DFT results

compound  space group  method  phonon-limited resistivity at 300 K [μΩ cm]
tetragonal CuPdCaP2  I-4m2  PBEsol  15